DFT results

## the gas-phase dissociation AlOCl → AlO + Cl
r2SCAN-D4//ωB97X-D3(BJ) results
remark: not checked against measurements
BDE at 0 K: 4.33 eV

## the gas-phase dissociation SnCl3(OSiMe3) → SnCl3 + OSiMe3
ωB97M-V//ωB97X-D3(BJ) results
remark: not checked against measurements
BDE at 0 K: 3.88 eV

## gas-phase dissociation SiMeBr2 → SiBr2 + CH3
PBE0-D3(BJ)//ωB97X-D3(BJ) results
remark: not checked against measurements
BDE at 0 K: 2.17 eV

## gas-phase dissociation TiCl(OEt) → Ti(OEt) + Cl
r2SCAN-D4//ωB97X-D3(BJ) results
remark: not checked against measurements; a ground state's spin is unsure
BDE at 0 K: 5.30 eV

## the gas-phase dissociation Si2H5Cl → Si2H5 + Cl, parent molecule: chlorodisilane
CCSD(T)//ωB97X-D3(BJ) results
remark: not checked against measurements
BDE at 0 K: 4.48 eV

## splitting of a free PtBr4 molecule into neutral PtBr3 and Br fragments
ωB97M-V//ωB97X-D3(BJ) results
remark: not checked against measurements; a ground state's spin is unsure
BDE at 0 K: 1.22 eV

## splitting of a free AsOBr molecule into neutral AsBr and O fragments
B2GP-PLYP-D3(BJ)//ωB97X-D3(BJ) results
remark: not checked against measurements
BDE at 0 K: 5.14 eV

## the gas-phase dissociation InMe2(OMe) → InMe2 + OCH3
r2SCAN-D4//ωB97X-D3(BJ) results
remark: not checked against measurements
BDE at 0 K: 3.15 eV

## gas-phase dissociation MoO2EtCl → MoO2Cl + C2H5
PBE0-D3(BJ)//ωB97X-D3(BJ) results
remark: not checked against measurements
BDE at 0 K: 2.81 eV

## gas-phase dissociation TaEtCl2 → TaCl2 + C2H5
ωB97M-V//ωB97X-D3(BJ) results
remark: not checked against measurements; a ground state's spin is unsure
BDE at 0 K: 2.92 eV

## the gas-phase dissociation B(NHMe)3 → B(NHMe)2 + NHMe
CCSD(T)//ωB97X-D3(BJ) results
remark: not checked against measurements
BDE at 0 K: 5.07 eV

## gas-phase dissociation BMe(OH2) → BMe + H2O
r2SCAN-D4//ωB97X-D3(BJ) results
remark: not checked against measurements
BDE at 0 K: 0.20 eV

## splitting of a free HfCl3(NC4H8) molecule into neutral HfCl2(NC4H8) and Cl fragments, ligand: pyrrolidino
PBE0-D3(BJ)//ωB97X-D3(BJ) results
remark: not checked against measurements
BDE at 0 K: 5.26 eV

## the gas-phase dissociation HfCl2(NH2)2 → HfCl(NH2)2 + Cl
PBE0-D3(BJ)//ωB97X-D3(BJ) results
remark: not checked against measurements
BDE at 0 K: 5.31 eV

## the gas-phase dissociation LaEtCl2 → LaEtCl + Cl
B2GP-PLYP-D3(BJ)//ωB97X-D3(BJ) results
remark: not checked against measurements
BDE at 0 K: 5.37 eV

## splitting of a free SiF2BrI molecule into neutral SiF2Br and I fragments
B2GP-PLYP-D3(BJ)//ωB97X-D3(BJ) results
remark: not checked against measurements
BDE at 0 K: 3.21 eV

## the gas-phase dissociation Zr(NMe2)(OH)2 → Zr(NMe2)(OH) + OH
CCSD(T)//ωB97X-D3(BJ) results
remark: not checked against measurements; a ground state's spin is unsure
BDE at 0 K: 5.76 eV

## gas-phase dissociation APTES → CH3CH2OSi(OCH2CH3)CH2CH2CH2NH2 + OEt, parent molecule: (3-aminopropyl)triethoxysilane
ωB97M-V//ωB97X-D3(BJ) results
remark: not checked against measurements; a structure keeps a stray imaginary mode
BDE at 0 K: 5.18 eV

## the gas-phase dissociation AlMe2(OCH2CF3) → AlMe(OCH2CF3) + CH3
B2GP-PLYP-D3(BJ)//ωB97X-D3(BJ) results
remark: not checked against measurements
BDE at 0 K: 3.48 eV

## gas-phase dissociation CuCp(N2) → Cu(N2) + Cp
ωB97M-V//ωB97X-D3(BJ) results
remark: not checked against measurements; a ligand is only loosely held, with no true bond
BDE at 0 K: 3.31 eV

## the gas-phase dissociation InMe3(OH2) → InMe3 + H2O
r2SCAN-D4//ωB97X-D3(BJ) results
remark: not checked against measurements
BDE at 0 K: 0.42 eV

## gas-phase dissociation SiMeF2 → SiF2 + CH3
PBE0-D3(BJ)//ωB97X-D3(BJ) results
remark: not checked against measurements
BDE at 0 K: 1.94 eV

## splitting of a free MnS2 molecule into neutral MnS and S fragments
B2GP-PLYP-D3(BJ)//ωB97X-D3(BJ) results
remark: not checked against measurements
BDE at 0 K: 2.87 eV

## the gas-phase dissociation Si(nPr)F3 → SiF3 + nPr
r2SCAN-D4//ωB97X-D3(BJ) results
remark: not checked against measurements
BDE at 0 K: 3.86 eV

## splitting of a free BHI2 molecule into neutral BHI and I fragments
B2GP-PLYP-D3(BJ)//ωB97X-D3(BJ) results
remark: not checked against measurements
BDE at 0 K: 3.50 eV

## gas-phase dissociation PHMe2 → PHMe + CH3
B2GP-PLYP-D3(BJ)//ωB97X-D3(BJ) results
remark: not checked against measurements
BDE at 0 K: 2.97 eV

## gas-phase dissociation TaF4(NHMe) → TaF3(NHMe) + F
r2SCAN-D4//ωB97X-D3(BJ) results
remark: not checked against measurements
BDE at 0 K: 6.35 eV

## splitting of a free MoOF2 molecule into neutral MoF2 and O fragments
CCSD(T)//ωB97X-D3(BJ) results
remark: not checked against measurements; some of this molecule's thresholds have a large triples correction
BDE at 0 K: 6.87 eV

## vapor-phase NbO(OH) splitting into neutral NbO and OH fragments
CCSD(T)//ωB97X-D3(BJ) results
remark: not checked against measurements; some of this molecule's thresholds have a large triples correction
BDE at 0 K: 4.67 eV

## gas-phase dissociation HfCpCl3 → HfCpCl2 + Cl
r2SCAN-D4//ωB97X-D3(BJ) results
remark: not checked against measurements
BDE at 0 K: 5.04 eV

## splitting of a free CrO2Cl(NH2) molecule into neutral CrO2(NH2) and Cl fragments
PBE0-D3(BJ)//ωB97X-D3(BJ) results
remark: not checked against measurements; the double hybrid and the other functionals disagree
BDE at 0 K: 3.02 eV

## RhH → Rh + H (gas phase)
B2GP-PLYP-D3(BJ)//ωB97X-D3(BJ) results
remark: not checked against measurements; a ground state's spin is unsure; an atom's spin-orbit lowering may be too small
BDE at 0 K: 2.76 eV